First-principles data

Hf2Zr2Ta3NbSn4 (C2, #5) | DFT (PBEsol) | density of states within about 0.4 eV of the Fermi energy 0.566 states/eV per atom | Γ-point frequency of the computational cell's topmost phonon branch 240.1 cm⁻¹
W3MoS2Se6 (Cm, #8), point defect Nb_W (next to 6 Se), 1-in-6 replacement | optB88-vdW | calculated largest Eg near the Fermi energy 0.681 eV | calculated occupied-unoccupied gap 0.000 eV
In2AlGaSSe3 (Pm) | DFT (LDA) (remark: doubtful: it includes the strain energy of another functional's geometry) | enthalpy of mixing ΔH_mix from the Pm end members In2Ga2SSe3 and In2Al2SSe3 -6.282 meV/atom
(100) Sr2ScO3F surface (P4/nmm, #129), film thickness 6.0 Å | DFT (PBEsol) | VBM depth below vacuum 3.96 eV
Ti4WC4N (R-3m, #166), point defect O_N, 1-in-4 replacement | DFT (r2SCAN) | energy of substitution -1.84 eV
Ba2HoNbO6 (Fm-3m) | DFT (r2SCAN) | net spin moment 0.40 μ_B/atom
Ga4TeSeS2, neutral point defect S_Se in a sheet, 32-atom supercell, referenced to the pure elements | DFT (r2SCAN) (remark: doubtful: it includes the strain energy of another functional's geometry) | E_form -0.14 eV
Ba-Ag-Ga compound Ba6Ag5Ga (C2/m, #12), neutral point defect V_Ba (14-fold site), 24-atom host supercell | r2SCAN+SOC (remark: doubtful: the cell, or its vacuum, may be too small for this result) | density of states within about 0.4 eV of the Fermi energy 0.717 states/eV per atom
Ti-Mn-Fe compound TiMnFe4 (F-43m, #216) | DFT (PBEsol) | density of states within about 0.4 eV of the Fermi energy 0.972 states/eV per atom | DOS spin polarization near EF 12.63 % | maximum site-projected spin moment 3.238 Bohr magnetons
nickel gallium arsenide (Ni7GaAs2) (I4/mmm, #139), (100) surface plane, film thickness 5.4 Å | DFT (r2SCAN) (remark: doubtful: the cells may differ in a second way, such as a distortion that only some of them made, so their differences needn't come from the stated change) | density of states within about 0.2 eV of the Fermi energy 0.715 states/eV per atom
Ta-Mo-W-Co compound Ta6Mo3W2Co (Immm, #71) | DFT (r2SCAN) | vt (polycrystal) 2.572 km s⁻¹ | Debye temperature from elastic constants 338.1 K
ZnWO4 (P2/c), Co substituting for Zn, 1 in 8 | r2SCAN+rVV10 | energy of substitution 0.95 eV